Computed values

formula	symmetry	case	theory	calculated bandgap [eV]
double perovskite La2MgGeO6	-	-	DFT-HSE06	6.0
Ca7GeTe8F48	R3m, rhombohedral	-	r2SCAN0	6.7
W2FeOsGe2	P-4m2, tetragonal	-	HSEsol	0.4
Pd2ZnPb2	Cmce	-	r2SCAN+rVV10	0.0
CaBe5N4	I-4, tetragonal	-	an optimally tuned hybrid	4.5
Rb2BaO2	P-3m1, trigonal	-	DFT-HSE06	1.8
PbGe24Si11O72	P2, monoclinic	-	DFT-HSE06	4.4
LiGdGe30Te24Se8	Cm, monoclinic	-	DFT-HSE06	0.5
Rh9(NH3)2(AsS)9	P21, monoclinic	-	DFT-HSE06	1.1
W24N47H	C2, monoclinic	-	r2SCANh	0.7
MgZr2TiN4	P42/mmc	-	DFT-r2SCAN	0.0
Y5Ru2Rh2	I4/mmm, tetragonal	-	r2SCAN+rVV10	0.0
GdLuGaAlO6	I41/a, tetragonal	-	DFT-HSE06	5.6
Mg3Sc6Hf2Te16	P-3m1, trigonal	start: r²SCAN	GW (G0W0 from r2SCAN)	1.5
SrBe2P2	P-3m1, trigonal	-	DFT-HSE06	1.2
Ir3Pt5P3	I41md	-	DFT-PBEsol	0.0